Simulation summary

[DFT-LDA] Al3Ir in Pnma, (0 1 0) facet, 11.5 Å thick film: work function = 3.7 eV
[HSE06 hybrid DFT] Rh in R-3m, (0001) surface, 13.1 Å film: work function = 4.9 eV; vs observed: Rh (Fm-3m): work function = 4.58 eV (outgassed surface, thermionic emission)
[HSE12s] Ru6Ti5As, (001)-oriented film, slab thickness of about 13 Å, surface indexed in the ordered cell: work function = 4.7 eV
[mTASK] Ni3Nb in Pmmn, (0 0 1) facet, 4.5 Å thick film (remark: doubtful: the run may have ended in a false, metastable or unconverged electronic or spin state): work function = 3.6 eV
[HSE06 hybrid DFT] HfB2, (10-11)-oriented film, ~15 Å thick, outermost Hf replaced by Zr: work function = 4.1 eV
[r2SCAN meta-GGA] WNbTa2C3 in R3m, (11-20) facet, 4.6 Å thick film: work function = 4.0 eV
[HSE06 hybrid DFT] Zn2IrY3Mg3 in P-62m, (10-10) facet, 12.3 Å thick film: work function = 3.0 eV
[r2SCAN meta-GGA] LaFeCoB2 in I-4m2, (100) surface, 7.3 Å film: work function = 3.9 eV
[r2SCAN meta-GGA] NiTiZr2 in P4mm, (1 1 0) facet, 8.7 Å thick film: work function = 3.6 eV
[HSEsol] TiNi in Pnma, (0 0 1) facet, 10.1 Å thick film: work function = 3.7 eV
[DFT (PBEsol)] SnZr3N in Cmcm, (1 0 0) facet, 6.9 Å thick film: work function = 3.4 eV
[DFT (PBEsol)] InCu5 in Cmmm, (1 0 0) facet, 3.8 Å thick film: work function = 4.4 eV
[HSE06 hybrid DFT] Ti4HfC2N3 in C2/m, (0 0 1) facet, 19.3 Å thick film: work function = 3.7 eV
[DFT-LDA] Co2BaSi2 in I4/mmm, (1 0 0) facet, 7.8 Å thick film: work function = 2.5 eV
[DFT (PBEsol)] Sc6ZnSe5 in C2/m, (010) surface, 17.2 Å film: work function = 3.1 eV
[DFT-LDA] SnNi2LaP in P4/nmm, (1 0 0) facet, 6.4 Å thick film: work function = 3.8 eV
[r2SCAN meta-GGA] Sc2FeCo3 in P63/mmc, (10-10) surface, 4.2 Å film: work function = 3.3 eV
[HISS] TiTe in P4/nmm, sheet, 1 layer (remark: doubtful): work function = 3.9 eV
[HSE06 hybrid DFT] TaMoSe3Te, Ga substituting for Mo (next to 3 Se and 3 Te) in a sheet, 1 in 6 (remark: doubtful): work function = 5.2 eV
[r2SCAN meta-GGA] YNbSi in P4/nmm, (100) surface, 7.9 Å film: work function = 3.7 eV
[r2SCAN meta-GGA] D019 WIr3 in P63/mmc, (10-10) surface, 9.5 Å film: work function = 5.1 eV
[N12] Zr2SSeTe2 in Pm, atomically thin sheet, 1 layer thick (remark: doubtful): work function = 4.5 eV
[r2SCAN+SOC] Ru3V2Ge2 in R3m, (11-20) facet, 4.1 Å thick film: work function = 4.5 eV
[DFT (PBEsol)] MnO2 in Fd-3m, (001) surface, 4.0 Å film (remark: not the ground state): work function = 5.5 eV; vs observed: MnO2 (β, P42/mnm): work function = 5.38 eV (pyrolytic, high vacuum after heat treatment)